Calculated properties

Within HSE06, PtLa2As2(10-10) in #194 (7.5 Å thick film) (remark: doubtful: it includes the strain energy of another functional's geometry) is found to have a surface energy σ of 1.3 J/m².

Within r2SCAN, the Va_Mo^0 defect in MnMoV2 in #123 (32-atom simulation cell) is found to have a DOS near EF (about ±0.4 eV) of 0.693 states/eV per atom.

Within r²SCAN+rVV10, the Pt_Ge defect in α-germanium selenide in #62 (25% Pt substitution) is found to have a theoretical HOMO-LUMO gap of 0.000 eV.

ZnBaSeS in #10 was studied in HSE06, where its theoretical electronic band gap equals 3.1 eV.

Within LDA, Mo4C3(11-20) in #160 (7.5 Å thick film) is found to have a work function Φ of 4.7 eV.

A (110) film of MgNi2Ga (about 8 Å thick, with Al for the outermost Ga) was studied in HSE06 (remark: doubtful), where its DOS near EF (about ±0.2 eV) equals 0.341 states/eV per atom.

In3Al3P2As3Sb in #25 was studied in SCAN+rVV10, where its mean atomic volume equals 25 A^3/atom.

Within BEEF-vdW, Re substituting for Ni in BaNiO3 in P63mc (1 in 6) is found to have a total spin magnetic moment of the cell of 3 Bohr magnetons and a maximum spin magnetic moment on a single atom of 1.071 Bohr magnetons.

SnCdAg2Te3Se in #8 was studied in HSE06, where its density equals 5.799 g/cm^3, its mean distance to the closest neighbouring atom equals 2.689 Å, its unit-cell parameter a equals 8.918 Å, its b equals 9.036 Å, its cell parameter along the c axis equals 7.811 Å and its angle between the a and c axes of the conventional cell equals 124.2 degrees.

Within PBEsol, the Ba_Fr defect in K2FrF3 in #164 (substitution level 1/9) (remark: doubtful) is found to have a total spin magnetic moment of the cell of 0.500 Bohr magnetons and a maximum spin magnetic moment on a single atom of 0.012 Bohr magnetons.

ordered HfS0.5Te1.5 in #12 was studied in rVV10, where its mean atomic volume equals 31 A^3/atom.

Within r2SCAN, RhAsS in P213 is found to have a strong-absorption edge at α = 10 × 10⁴ cm⁻¹ of 1.904 eV, a reflectance at 589 nm of 53.99 %, an optical constant n at 589 nm of 6.064, an extinction coefficient k at 589 nm of 1.681, an optical constant n at 193 nm of 1.362 and an extinction coefficient k at 193 nm of 2.292.

CuAu2(0 0 1) in #139 (5.7 Å thick film) was studied in LDA, where its work function Φ equals 5.4 eV.

Within BLYP, BiSn4Au2Ni6Sb in #1 (remark: doubtful: it includes the strain energy of another functional's geometry) is found to have a formation energy per atom of 0.0 eV per atom.

Within HSE12s, Sc3AsTe3 in #11 is found to have a DOS near EF (about ±0.4 eV) of 0.098 states/eV per atom.

Within r2SCAN, the Cr_Si defect in fluorite-type cobalt disilicide (substitution level 1/16) is found to have an energy of substitution of 0.9 eV.